Calculations on a Pca2_1 HfO2 (010) slab in vacuum (6 cation layers) (polar axis c, 2×1 cell, bare, doped with 1 Al for Hf and 1 interstitial H per 53 Å² cell, dopants in the middle layers) with r2SCAN on r2SCAN+rVV10 geometries (remark: not checked against measurements; its sign can depend on which middle layer the dopants took) yield a change in the vacuum-level step ΔE_vac due to doping (high-E_vac minus low-E_vac surface, labeled before doping) of -0.55 eV.
With r2SCAN+rVV10, we obtain for a t-HfO2 (101) slab in vacuum (P42/nmc, 6 cation layers) (indexed on a 3.6 × 3.6 × 5.2 Å cell, with 2 H2O taken up on each face, doped with 2 Y for Hf and 1 O vacancy per 45 Å² cell, dopants in the second cation layer at the face with the lower vacuum level before doping) (remark: not checked against measurements; sensitive to the arrangement of H) a change in the vacuum-level step ΔE_vac due to doping (high-E_vac minus low-E_vac surface, labeled before doping) of 1.29 eV.